Simulation summary

When the (C(O) + Si(Al)) complex in α-aluminum(III) oxide (space group #167) is calculated with HSE06 (remark: the host may rearrange around C_O–Si_Al(+7); C_O–Si_Al(+7) may not be converged; C_O(+6) may not be converged), the binding energy of the complex (isolated defects minus complex) for Fermi level at the valence band maximum is -2.02 eV.
We ran r²SCAN+rVV10 on an orthorhombic strontium indium phosphide Sr₃InP₃(101) slab (space group #62) (top layer Sr (out of SrP), then P (out of SrP) and Sr, from the bulk band edges) and found that its ionization potential is 2.77 eV.
When a cubic zirconium pyrovanadate(100) slab (space group #205) (top layer O, then V, from the bulk band edges) is calculated with r2SCAN, the electron affinity is 6.19 eV.
When a triclinic LuWO₄Cl(001) slab (space group #2) (top layer O, then W) is calculated with r2SCAN, the shift of the outer O atoms toward the vacuum, relative to the slab midplane is -0.09 Å.
When an orthorhombic zirconium manganese phosphide ZrMnP(001) slab (space group #62) (top layer Mn, then P) is calculated with r2SCAN, the shift of the outer Mn atoms toward the vacuum, relative to the slab midplane is 0.14 Å.
When interstitial Sr in Sr2P6O17 (space group P21) (in the growth that favours it most) is calculated with r²SCAN with HSE06 band edges (remark: further charges may be stable), the energy of defect formation with the Fermi level at the gap centre is 4.37 eV.
When a random solid solution of Cu₂ZnGeTe₃.₉₁₇S₀.₀₈₃ (space group #82) is calculated with HSE06, the calculated electronic band gap is 0.56 eV.
When a monoclinic Ag₃SnSe₂S₂(100) slab (space group #5) (top layer a half-occupied layer of Ag, then Se) is calculated with r²SCAN+rVV10, the vacuum work function is 5.94 eV.
We ran r²SCAN+rVV10 with HSE06 band edges on the Co(Mg) defect in monoclinic ordered Mg₀.₅Cd₀.₅Te₀.₇₅Se₀.₂₅ (space group #5) (in the growth that favours it most) and found that its energy of defect formation with the Fermi level at the gap centre is 0.56 eV.
When a single tellurium impurity atom in β′-CuZn is calculated with r2SCAN (remark: it replaces Zn; with a chemical potential of -0.18 eV for the replaced atom), the solution energy relative to the elemental solute is 1.85 eV.
When a monoclinic barium neodymium ruthenium oxide Ba₂NdRuO₆(100) slab (space group #12) (top layer O, then 2 Ba, from the bulk band edges) is calculated with HSE06 (remark: 4f levels left out), the electron affinity is 2.07 eV.
We ran HSE06 on the Hᵢ defect in cubic yttrium sesquioxide and found that its (-1/+1) level relative to the valence band maximum is 3.49 eV and its (-1/+1) level's depth below the conduction band minimum is 2.17 eV.